With hybrid DFT (HSE06), we obtain for Be at the Ga position (Be_Ga) in zinc blende GaAs [F4̄3m, cubic] (charge -1) an interatomic separation r(Be-As) for the 4 As atoms closest to Be of 2.29 Å and a spring constant along the Be–As axis for each of the 4 nearest As atoms of 3.9 eV/Å².